| crystal | symmetry | system | theory | total spin magnetic moment of the cell [μ_B] | maximum local spin moment [μ_B] |
|---|---|---|---|---|---|
| NaYP2S6 | P-1, #2 | neutral P vacancy (site 1 of 2), 40-site supercell | DFT-LDA | 1 | 0.308 |